First-principles data

## Ti3TaAl2C2 [P3m1], Hf substituting for Ti (site 2 of 3), 1 in 12
PBEsol results
average DOS within approximately ±0.4 eV of the Fermi level: 0.377 states/eV per atom

## V6MoRu [P4/mmm], manganese substitutional on vanadium (site 1 of 3), substituted fraction x = 1/24
BEEF-vdW results
average DOS within approximately ±0.4 eV of the Fermi level: 0.934 states/eV per atom

## Ni2CuAl2 [R3m], neutral copper vacancy, periodic cell with 35 atoms
r²SCAN+rVV10 results
average DOS within approximately ±0.4 eV of the Fermi level: 0.548 states/eV per atom

## SrNi10Au2B6 [P1], far configuration
PBEsol results
average DOS within approximately ±0.4 eV of the Fermi level: 0.468 states/eV per atom
pair interaction energy (negative = attractive): 0.042 eV

## α-MoB2, lutetium substitutional on molybdenum, dopant: Lu, 5.56%
r²SCAN+SOC results
average DOS within approximately ±0.4 eV of the Fermi level: 0.458 states/eV per atom

## CaLa2Zn [P4/mmm], neutral Zn vacancy, 32-atom cell
PBEsol results
average DOS within approximately ±0.4 eV of the Fermi level: 1.288 states/eV per atom

## Ni4In2SnBi5 [P-42m]
BEEF-vdW results
average DOS within approximately ±0.4 eV of the Fermi level: 0.559 states/eV per atom

## MoVSe4 [P-3m1], indium substitutional on vanadium, substituted fraction x = 1/6
rVV10 results
average DOS within approximately ±0.4 eV of the Fermi level: 0.348 states/eV per atom
spin polarization near the Fermi level: 7.21 %
net spin magnetisation per cell: 4.28 Bohr magnetons
maximum spin magnetic moment on a single atom: 0.969 Bohr magnetons

## La3Rh2InGa2 [Amm2]
PBEsol results
average DOS within approximately ±0.4 eV of the Fermi level: 0.789 states/eV per atom
VRH shear modulus G: 20.22 GPa
Young's modulus (Voigt–Reuss–Hill average): 55.47 GPa
maximum phonon frequency at Γ (simulation cell): 183.7 1/cm
mixing energy relative to La3Rh2In3 and La3Rh2Ga3 in the P-62m structure: -10.02 meV/atom
νH: 0.371

## TiMo5IrAg [Pmm2]
vdW-DF-cx results
average DOS within approximately ±0.4 eV of the Fermi level: 0.997 states/eV per atom

## HfRh2Zn [P4/mmm], neutral C interstitial, 32-atom cell
r²SCAN results
average DOS within approximately ±0.4 eV of the Fermi level: 0.270 states/eV per atom

## U2N2S [P-3m1], neutral interstitial nitrogen, periodic cell with 30 atoms
PBEsol results
average DOS within approximately ±0.4 eV of the Fermi level: 1.590 states/eV per atom
spin polarization near the Fermi level: 50.87 %
net spin magnetisation per cell: 16.8 Bohr magnetons
maximum spin magnetic moment on a single atom: 1.153 Bohr magnetons